[PET-OMat-S+D3(BJ) (machine-learned potential)] MoSSe (space group P-6m2), P-6m2 order with 30% unlike pairs: E − E(P-6m2 order, 35% unlike pairs) = 3.146 meV per atom